HfZrO₄ (Pc), substitutional W impurity at the Hf site next to a substitutional Ga impurity at the Hf site, polar orthorhombic phase, Hf and Zr in alternate (001) planes, charge +1, atom: O with 1 Ga at 2.07 Å, 1 W at 2.18 Å and 2 Zr at 2.18 to 2.39 Å, 2.1 Å from the defect | r2SCAN ΔSCF (remark: such values missed their lab check) | core-level O 1s binding-energy shift (relative to the same site in the perfect crystal) 0.05 eV | core-level O 1s binding-energy shift (relative to the mean over O's sites in the perfect crystal) 0.26 eV | initial-state part of the O 1s shift (relative to the same site in the perfect crystal) 0.37 eV | final-state (screening) part of the O 1s shift (relative to the same site in the perfect crystal) -0.32 eV
amorphous In-Ga-Zn oxide (In:Ga:Zn = 10:1:1), O atom (neighbours Ga at 1.86 Å (which has 4 O), In at 2.03 Å (5 O), In at 2.10 Å (6 O)), defect-free, quenched sample 7 | HSE06 ΔSCF on r2SCAN geometries (remark: not checked against measurements; a learned potential made the glass) | core-level O 1s binding-energy shift (relative to its element's mean in the defect-free film) 0.18 eV
bilayer of a-HfO₂ on top of a-SiO₂, O atom (bonded to 3 Hf at 1.99 to 2.07 Å; 3.7 Å from the defect's centre; 3.3 Å into the amorphous HfO2 from the other interface) at an O vacancy (charge 0; 5.5 Å into the amorphous HfO2 from the interface) in a stack | r2SCAN ΔSCF on HSE06 geometries (remark: atoms' shifts narrowly missed their lab check; one small model of the interface) | core-level O 1s binding-energy shift (relative to the mean line inside the amorphous HfO2 without the defect) -0.39 eV
amorphous In-Ga-Zn oxide (In:Ga:Zn = 1:3:6), O atom (neighbours Ga at 1.83 Å (which has 4 O), Ga at 1.84 Å (4 O), Zn at 1.99 Å (4 O)), defect-free, quenched sample 7 | r2SCAN ΔSCF (remark: not checked against measurements; a learned potential made the glass) | core-level O 1s binding-energy shift (relative to its element's mean in the defect-free film) 0.13 eV
O-precovered Ru(0001) (0.25 ML, hcp sites, 2×2), O atom (bonded to C and Si, and to Ru of the surface; one of 2 alike) of intact adsorbed (3-aminopropyl)triethoxysilane, surface coverage 0.57 nm⁻² | PBEsol ΔSCF on r2SCAN+rVV10 geometries (remark: not checked against measurements) | core-level O 1s binding-energy shift (relative to O bonded to C and Si in gaseous APTES, after adding the adsorbate-free surface's work function) 0.25 eV
amorphous In-Ga-Zn-O (In:Ga:Zn = 1:1:4), O atom (of those within 4 Å) whose 1s level changes most at interstitial H (charge -1) | LAK ΔSCF on r2SCAN geometries (remark: not checked against measurements; a learned potential made the glass; without the cell's charged background, about 0.2 eV higher per unit of positive charge; some sites include a lasting rearrangement of the glass; most sites probably have a lower form) | core-level O 1s binding-energy shift (relative to its element's mean in the defect-free film, mean over 24 sites) -0.39 eV | core-level O 1s binding-energy shift (relative to its element's mean in the defect-free film, lowest of 24 sites) -1.23 eV | core-level O 1s binding-energy shift (relative to its element's mean in the defect-free film, highest of 24 sites) 0.86 eV | core-level O 1s binding-energy shift (relative to its element's mean in the defect-free film, mean over the 3 sites where it's bonded to 1 Ga and 3 Zn) 0.10 eV | core-level O 1s binding-energy shift (relative to its element's mean in the defect-free film, mean over the 3 sites where it's bonded to 1 In, 1 Ga and 1 Zn) -0.18 eV
amorphous In-Ga-Zn-O (In:Ga:Zn = 5:1:3), O atom (neighbours Zn at 1.92 Å (which has 4 O), Zn at 1.97 Å (4 O), Zn at 2.00 Å (4 O), In at 2.32 Å (6 O)), melt-quench model no. 5, without defects | r2SCAN ΔSCF (remark: not checked against measurements; a learned potential made the glass) | core-level O 1s binding-energy shift (relative to its element's mean in the defect-free film) -0.04 eV
bare Cu(100) slab, O atom (bonded to H and C) of intact adsorbed HCOOH, surface coverage 0.99 nm⁻² | r2SCAN ΔSCF on r2SCAN+rVV10 geometries (remark: not checked against measurements) | core-level O 1s binding-energy shift (relative to O bonded to H and C in gaseous HCOOH, after adding the adsorbate-free surface's work function) -2.41 eV | initial-state part of the O 1s shift (relative to O bonded to H and C in gaseous HCOOH, after adding the adsorbate-free surface's work function) 0.89 eV | final-state (screening) part of the O 1s shift (relative to O bonded to H and C in gaseous HCOOH, after adding the adsorbate-free surface's work function) -3.30 eV
amorphous In-Ga oxide (In:Ga = 2:1), O atom (of a hydroxyl; neighbours Ga at 1.93 Å (which has 6 O), In at 2.08 Å (5 O); H at 1.011 Å; 1.01 Å from the defect) at an O vacancy holding two H (charge +2; as one H on metal and a hydroxyl; the missing O was bonded to 2 In and 2 Ga; nearest metals Ga at 1.8 Å, Ga at 1.9 Å, In at 2.7 Å, In at 3.2 Å and Ga at 3.5 Å) | LAK ΔSCF on r2SCAN geometries (remark: a learned potential made the glass; includes a lasting rearrangement of the glass; without the cell's charged background, about 0.2 eV higher per unit of positive charge) | core-level O 1s binding-energy shift (relative to its element's mean in the defect-free film) 1.42 eV
fluorinated monoclinic HfO2(-111), with 18.3 F per nm², O atom (bonded to C, and to Hf of the surface) of intact adsorbed CoCp(CO)2, coverage 0.76 per nm² | PBEsol ΔSCF on r2SCAN+rVV10 geometries (remark: not checked against measurements; the surface is metastable, as it has a lower form; a bond of the surface opens) | core-level O 1s binding-energy shift (relative to O bonded to C in gaseous CoCp(CO)2) 0.52 eV
amorphous In-Zn mixed oxide with a molar In-to-Zn ratio of 2:1, O atom (of a hydroxyl; neighbours In at 2.25 Å (which has 6 O), In at 2.29 Å (6 O), In at 2.30 Å (6 O); H at 0.983 Å; 0.98 Å from the defect) at interstitial H (charge +1; as a hydroxyl; nearest metals Zn at 2.4 Å, In at 2.5 Å, In at 2.6 Å, In at 2.7 Å and Zn at 2.8 Å) | LAK ΔSCF on r2SCAN geometries (remark: a learned potential made the glass; without the cell's charged background, about 0.2 eV higher per unit of positive charge) | core-level O 1s binding-energy shift (relative to its element's mean in the defect-free film) 1.93 eV
amorphous In-Ga mixed oxide with a molar In-to-Ga ratio of 1:1, O atom (neighbours Ga at 1.96 Å (which has 5 O), In at 2.03 Å (4 O), In at 2.16 Å (5 O); 2.79 Å from the defect) at an O vacancy holding one H (charge +1; as H on metal; the missing O was bonded to 1 In and 2 Ga; nearest metals Ga at 1.9 Å, Ga at 1.9 Å, In at 2.4 Å, In at 3.4 Å and Ga at 3.5 Å) | LAK ΔSCF on r2SCAN geometries (remark: not checked against measurements; a learned potential made the glass; without the cell's charged background, about 0.2 eV higher per unit of positive charge) | core-level O 1s binding-energy shift (relative to its element's mean in the defect-free film) 0.13 eV
bilayer of a-Al₂O₃ on top of a-InGa₃Zn₂O₈, O atom (bonded to 1 H at 1.00 Å, 1 Ga at 1.84 Å and 1 Zn at 2.02 Å; bonded to the added H; 0.7 Å into the amorphous InGa3Zn2O8 from the interface) at N on O's site with added H (charge +4; spin moment 2 μB; 0.4 Å into the amorphous InGa3Zn2O8 from the interface) in a stack | HSE06 ΔSCF (remark: atoms' shifts narrowly missed their lab check; one small model of the interface; the mean of any spin-split line; includes a wider rearrangement of the stack; an unsure alignment) | core-level O 1s binding-energy shift (relative to the same atom without the defect) 2.03 eV
amorphous In-Ga mixed oxide with a molar In-to-Ga ratio of 1:5, O atom (neighbours Ga at 1.84 Å (which has 4 O), Ga at 1.89 Å (4 O), Ga at 1.95 Å (5 O); 2.39 Å from the defect) at an O vacancy holding one H (charge +1; as H on metal; the missing O was bonded to 4 Ga; nearest metals Ga at 1.9 Å, Ga at 2.2 Å, Ga at 2.3 Å, Ga at 2.5 Å and Ga at 3.3 Å) | r2SCAN ΔSCF (remark: not checked against measurements; a learned potential made the glass; without the cell's charged background, about 0.2 eV higher per unit of positive charge) | core-level O 1s binding-energy shift (relative to its element's mean in the defect-free film) 0.54 eV
alpha-quartz GeO₂ (P3₁21), substitutional Hf impurity at the Ge site next to a substitutional F impurity at the O site, charge +1, atom: O with 1 Ge at 1.74 Å and 1 Hf at 1.89 Å, 1.9 Å from the defect | HSE06 ΔSCF on r2SCAN geometries (remark: such values missed their lab check) | core-level O 1s binding-energy shift (relative to the perfect crystal) -0.02 eV
TiN(001)/a-SiO₂/TiN(001) stack with 1.7 extra O atoms per nm², O atom (bonded to 1 Si at 1.61 Å and 1 Ti at 1.96 Å with an angle of 130°; 2.4 Å from the defect's centre; 2.0 Å into the amorphous SiO2 from the electrode's outer plane) at an O vacancy (2.0 Å into the amorphous SiO2 from the electrode's outer plane) in a stack | r2SCAN ΔSCF (remark: atoms' shifts narrowly missed their lab check; one small model of the interface; the shift's zero is unsure by a few tenths of an eV) | core-level O 1s binding-energy shift (relative to the mean line 3 to 5.5 Å from the metal in the amorphous SiO2 without the defect) -2.19 eV